Q: What does r2SCAN give for LiP3Zn4 in #8?
A: The calculated band gap is 0.5 eV.

Task: estimate the time-dependent LDA result for Mo4C3 in P-6m2.
Answer: main peak of electron energy loss by TDDFT 26.4 eV

Q: What does r2SCAN+rVV10 give for Cs3LiAg2Te3 in P3m1?
A: The net moment is 0.0 μB/atom.

Task: estimate the r2SCAN+rVV10 result for AgI6Rb2Rh in #225.
Answer: density 5.28 g/cm³, energy above competing phases 72 meV/atom and cohesive energy 2.76 eV/atom

Task: estimate the a learned potential, harmonic, on a structure that the potential relaxed and DFT didn't result for HfNZr in #65.
Answer: lowest optical phonon at Γ (negative if imaginary) by a learned potential 36 cm⁻¹, highest phonon at Γ without the LO shift by a learned potential 571 cm⁻¹, lowest phonon among the waves that double the cell (negative if imaginary) by a learned potential 79 cm⁻¹, most imaginary phonon (negative, or 0 if there is none) by a learned potential 0 cm⁻¹, top of the phonon spectrum by a learned potential 571 cm⁻¹ and mean phonon frequency by a learned potential 279 cm⁻¹

Task: estimate the r2SCAN+rVV10 result for Ti2InB2 in P63/mmc.
Answer: volume 13 Å³/atom

Q: What does a calculation of effective masses (r2SCAN on HSE06's structure, without spin-orbit coupling) give for CdO2Zn in #122?
A: The mean hole mass is 1.62 mₑ, the density-of-states mass of the electrons is 0.10 mₑ, the electron mass in the lightest direction is 0.11 mₑ, the electron mass in the heaviest direction is 0.11 mₑ, the electrons' distance to the next band at their edge is 5.00 eV and the density-of-states mass of the holes is 2.43 mₑ.

Task: estimate the G₀W₀@r2SCAN (with r2SCAN's spin-orbit coupling added) result for Ca3WO6 in R3.
Answer: calculated least direct gap by G0W0 with spin-orbit coupling 5.64 eV and calculated excess of the least direct gap over the band gap by G0W0 with spin-orbit coupling 0.07 eV

Task: estimate the r2SCAN+rVV10 result for AlF3HK in #100.
Answer: energy of formation -2.8 eV/atom

Task: estimate the r2SCAN result for 9R-BaGeO3.
Answer: energy of formation -2.4 eV/atom

Task: estimate the r2SCAN result for F2IKO2 in #29.
Answer: calculated band gap 4.0 eV

Task: estimate the r2SCAN+rVV10 result for CdCl3H4N in #62.
Answer: volume 15 Å³/atom

Q: What does r2SCAN+rVV10 give for GeLaNaSe4 in #4?
A: The net moment is 0.0 μB/atom.

Q: What does isotropic Eliashberg theory in PBEsol give for Cd2HgPd in #139?
A: The superconducting temperature by isotropic Eliashberg theory is 0.0 K.

Task: estimate the HSE06 result for GeTe in #62.
Answer: calculated least direct gap 0.79 eV

Task: estimate the r2SCAN result for AsCuILa in #164 (remark: without LO-TO splitting).
Answer: top optical phonon 210 cm-1

Q: What does PBEsol give for NiP8Ti in #163?
A: The net moment is 0.0 μB/atom.

Q: What does PBEsol, for the best-conducting or the mean polarisation give for Mo4Ru6Sc5 in #139 (wavelength: 633, thickness: 10) (remark: above a zero of ε1 at 1.51 eV that is too damped to count)?
A: The energy of the lowest plasmon for the best-conducting or the mean polarisation is 10.96 eV.

Task: estimate the DD-r2SCANH with spin-orbit coupling result for wurtsalt N2ZnZr in #156.
Answer: excess of the least direct gap over the band gap by DD-r2SCANH 0.70 eV

Task: estimate the r2SCAN, averaged at 300 K result for S2Si in #115.
Answer: mean hole mass 0.97 mₑ

Task: estimate the r2SCAN, for the best-conducting or the mean polarisation result for B4TaY in #65.
Answer: energy of the lowest plasmon for the best-conducting or the mean polarisation 20.88 eV

Q: What does r2SCAN give for AgIn4Zn in #97?
A: The density is 7.88 g/cm³, the energy above competing phases is 32 meV/atom and the states at Fermi level is 0.36 per eV per atom.

Task: estimate the vdW-DF3-opt2 result for NbSeTe in #156.
Answer: density 6.97 g/cm³, energy above competing phases 51 meV/atom and states at Fermi level 0.73 per eV per atom

Q: What does r2SCAN give for B2CScTi in #160?
A: The volume is 10 Å³/atom.